Calculated properties

At the DFT-PBEsol level, the SrMgGa4(11-20) surface in P6/mmm (d_slab = 9.1 Å) shows an E_surf of 0.78 J/m2.